DFT results

The (110) surface plane of Mg<sub>4</sub>Ag<sub>5</sub>Bi [No. 123] (7.1 Å film) was studied in HISS, where its calculated E<sub>g</sub> equals 0.00 eV.

Within MACE-MPA-0 (machine-learned potential), Fe<sub>9</sub>PtPd<sub>2</sub> [No. 164] (remark: without LO-TO splitting) is found to have a highest optical phonon frequency at Γ of 211 cm-1.

Substitutional Br on the Se site (BrSe) in Pd<sub>3</sub>Se<sub>2</sub> [No. 146] (1 in 14) was studied in hybrid DFT (HSE06), where its density of states N(E) averaged over approximately E<sub>F</sub> ± 0.4 eV equals 0.305 states/eV per atom.

A thin (100)-oriented layer of Rh<sub>2</sub>CoSe<sub>6</sub> (about 9 Å thick (on the ordered crystal's own axes)) was studied in DFT-PBEsol, where its unit-cell edge length a equals 3.650 Å, its length of lattice vector b equals 4.821 Å, its average nearest-neighbor distance equals 2.393 Å and its thickness between the outermost atoms equals 7.603 Å.

The (110) surface of Nb4N5 [I4/m] (19.3 Å film) was studied in DFT-PBEsol, where its γ<sub>surf</sub> equals 2.47 J m-2.

Within PBEsol+DMFT, a neutral Sn antisite on the Ti site (SnTi) in TiMn<sub>4</sub>Sn [No. 216] (24-atom cell) is found to have a largest long-lived d-shell local moment in the paramagnetic state of 1.044 μB and a largest instantaneous d-shell magnetic moment of 2.221 μB.

Substitutional As on the S site (AsS) (site 2 of 2) in Hf<sub>2</sub>TaS<sub>4</sub>Se<sub>2</sub> [No. 164] (1 in 16) was studied in r2SCAN+rVV10+SOC (remark: doubtful: it includes the strain energy of another functional's geometry), where its substitution energy E<sub>sub</sub> equals 2.69 eV.

Within DFT-PBEsol, a thin (0001)-oriented layer of Fe<sub>2</sub>Al (about 10 Å thick ({111} on the underlying cubic axes), with Cr for the outermost Fe) is found to have an average nearest-neighbor distance of 2.448 Å, a thickness between the outermost atoms of 9.558 Å and a nearest-neighbour separation between a substitutional atom and the host film of 2.507 Å.